DFT results

compound & space group & theory & energy of formation [eV/atom] \\
\hline
AlCuGe$_2$P$_4$ & I$\bar{4}$2m & HSE06+D3 & -0.2 \\
YCaSbS & R3m & rev-vdW-DF2 & -1.6 \\
AlIr$_2$Ge$_2$ & P3m1 & r²SCAN+rVV10 & -0.4 \\
MnMgS$_2$ & P$\bar{4}$m2 & DFT-r2SCAN & -1.4 \\
IrCo$_3$O$_6$ & R3 & DFT-r2SCAN & -1.1 \\
ZnMg$_2$Li$_3$As$_3$ & Imm2 & DFT-r2SCAN & -0.8 \\
Al$_2$SiSe & I$\bar{4}$2d & r²SCAN+rVV10 & -0.4 \\
Rb$_3$Te & Pnma & DFT-r2SCAN & -0.8 \\